Calculations on MAX-phase SnHf2N with hybrid DFT (HSE06) yield a theoretical energy band gap of 0.00 eV.

With DFT (r2SCAN), we obtain for a (31-1) slab of monoclinic Ag5YSr2S6 (C2/m) an E_vac − E_VBM of 4.84 eV.